Computed values

| formula | space group | theory | remark | result |
|---|---|---|---|---|
| NbIn₅Al | P1̄ | r²SCAN | - | volume 24 Å³/atom |
| Sr2CoTeSe5 | I-4m2 | r²SCAN | - | largest atomic moment 2.05 μB; magnetisation 0.00 T; size of the spin polarisation at Fermi level 0.00 %; lead of parallel spins over the best other order -131 meV per magnetic atom |
| Hf₄Ir₃Cu | Pm | r²SCAN | - | formation energy -0.8 eV/atom |
| Na₂CoFeO₆ | C2/m | r²SCAN | the magnetic order is undecided | largest atomic moment 2.11 μB; magnetisation 0.60 T; size of the spin polarisation at Fermi level 100 %; lead of parallel spins over the best other order 1 meV per magnetic atom |
| GdAc₅O₈ | P3m1 | r²SCAN | - | density 8.52 g/cm³; energy above competing phases 47 meV/atom; cohesive energy 6.57 eV/atom |
| bismuth oxide | Fdd2 | a fit to the RPA's screening (on r2SCAN's bands) | - | inverse range of the screening 1.27 Å⁻¹ |
| NiPd₂ | P3̄m1 | r²SCAN | - | magnetic moment 0.0 μB/atom |
| Ag₂Cu₂FeGa₃Se₈ | P4̄m2 | r²SCAN | - | volume 23 Å³/atom |
| CoPd₆B₃ | P6₃mc | r²SCAN | - | largest atomic moment 1.57 μB; magnetisation 0.15 T; size of the spin polarisation at Fermi level 8 %; lead of parallel spins over the best other order 6 meV per magnetic atom |
| BaAg₄O₃ | Ibam | r²SCAN | - | formation energy -0.8 eV/atom |
| BiTi2O6 | P-1 | r2SCAN+rVV10 | - | volume 12 Å³/atom |
| Sc₂Si₅Sb₃ | Cmcm | r2SCAN+rVV10 | - | volume 24 Å³/atom |